Simulation summary

When Cd4RbP2As (#166) (+1.5% biaxial strain in the (0001) plane) is calculated with DFT (PBEsol), the average volume per atom is 25.6 Å³ per atom.
We ran DFT (r2SCAN) on Ca2ZnNi2 (Immm) (+0.8% biaxial strain in the (100) plane) and found that its average volume per atom is 19.1 Å³ per atom.
When FeZrSr2O6 (#225) is calculated with DFT (r2SCAN), the average volume per atom is 12.6 Å³ per atom.
We ran LAK on L12 Pt3Ge (#221) and found that its average volume per atom is 15.9 Å³ per atom.